Calculated properties

* hexagonal Na3Ba3As2Bi (P-62m), (10-10) surface, 14.2 Å thick film: HSE electron affinity χ 1.57 eV
* Al2GaB3N6 (P31m), (10-10) surface, 12.8 Å film: GGA-PBEsol electron affinity χ 2.48 eV
* Bi2O2Se (C2/c), (100) surface, 12.4 Å film: HSE electron affinity χ 2.64 eV
* Mo3W2Se10, Te_Se defect (site 2 of 5) in a sheet, 1/20 substitution: LAK (remark: doubtful) electron affinity χ 3.62 eV
* orthorhombic ZnBeS2 (Pmc21), (010) surface, 6.3 Å thick film: LDA electron affinity χ 3.28 eV
* monoclinic ZrInAgTe3 (P21/m), (010) surface, 8.2 Å thick film: HISS electron affinity χ 4.21 eV
* triclinic NbSeSI2 (P-1), free-standing 2D crystal, thickness 1 layer: r²SCAN+rVV10 electron affinity χ 3.78 eV
* orthorhombic Hg2BeTe3 (Cmc21), (100) surface, 6.5 Å thick film: GGA-PBEsol electron affinity χ 3.84 eV
* hexagonal Al3AsSb2 (P63mc), (10-10) surface, 11.0 Å thick film: LDA electron affinity χ 4.30 eV
* orthorhombic CaAs2 (Pnma), (010) surface, 3.8 Å thick film: LDA electron affinity χ 4.20 eV
* ecandrewsite (TiZnO3), (10-11) surface, 16.7 Å thick film: HSE electron affinity χ 3.10 eV
* orthorhombic GaInSe3 (Cmc21), free-standing 2D crystal, N = 2 layers: r²SCAN+rVV10 electron affinity χ 4.81 eV
* monoclinic PdN2O6 (P21/c), free-standing 2D crystal, N = 2 layers: rVV10 electron affinity χ 5.69 eV
* Cs2Rb2OAt2 (I4/mmm), (100) surface, 14.2 Å film: GGA-PBEsol electron affinity χ 1.95 eV
* ScSbSe2Te, sheet: HSE (remark: doubtful) electron affinity χ 3.61 eV
* InGaP2 (Cm), (010) surface, 6.0 Å film: GGA-PBEsol electron affinity χ 4.85 eV
* GeTe, Se_Te defect in a sheet, with 11.1% selenium: HISS+SOC (remark: doubtful) electron affinity χ 3.50 eV
* TlCdSbCl6 (P312), (11-20) surface, 3.4 Å film: HSEsol electron affinity χ 4.14 eV
* InGaAl2P2Sb2 (Cm), (010) surface, 4.1 Å film: r²SCAN electron affinity χ 3.62 eV
* PtOF2, free-standing 2D crystal: HSE electron affinity χ 7.88 eV
* gray As (R-3m), sheet, 2 layers: HSE06+D3(BJ) electron affinity χ 3.88 eV
* trigonal MgSr2S3 (P-3m1), (10-10) surface, 14.0 Å thick film: PBEsol+D3(BJ) electron affinity χ 2.81 eV
* rhombohedral Al2B2P3Sb (R3m), (11-20) surface, 7.3 Å thick film: r²SCAN electron affinity χ 4.41 eV
* cubic IrYCa (F-43m), (110) surface, 7.1 Å thick film: TASK electron affinity χ 2.27 eV